Calculated properties

Compound & Symmetry & Case & Functional & Remark & Density of states within about 0.2 eV of the Fermi energy [states/eV per atom] \\
\hline
LaIr2As2 & P4/nmm & (100) surface, 4.3 Å film & PW91 & doubtful & 0.745 \\